{"formula": "initially clean Al(111) with 3.6 F atoms added per nm²", "case": "recoil ejection of AlF from the surface, outward-normal kick to the whole AlF group, 3 Al-Al and 2 Al-F bonds to the surface, Al 1.57 Å below the highest atom, 0.83 nm² cell, 0 K, one trajectory, 5.645 eV recoil", "xc": "r2SCAN molecular dynamics", "E_kin,⊥(AlF) at t = 12.34 fs [eV]": 4.51, "E_kin,⊥(AlF) at t = 24.54 fs [eV]": 2.82, "E_kin,⊥(AlF) at t = 40.47 fs [eV]": 1.40, "E_kin,⊥(AlF) at t = 69.89 fs [eV]": 0.41, "E_kin,⊥(AlF) at t = 112.39 fs [eV]": 0.23, "E_kin,⊥(AlF) at t = 167.96 fs [eV]": 0.19}